DFT results

Within r²SCAN+rVV10, a free-standing Hf0.5Zr0.5O2 slab (parent phase: polar orthorhombic Pca21, orientation: (001), cation layers: 12) (polar axis along c, alternating Hf and Zr planes, clean surfaces labeled by the as-cut polarization) (remark: not checked against measurements; the film left that phase as it relaxed, and what it became depends on the search) is found to have a surface excess stress per side of the slab, parallel to the 5.04 Å cell axis (negative if compressive) of -2.15 N/m, a half the slab's total excess 2D stress perpendicular to the 5.04 Å lattice vector (tensile positive) of 9.97 N/m and a magnitude of the excess shear stress per face along the 5.04 Å cell edge of 4.99 N/m.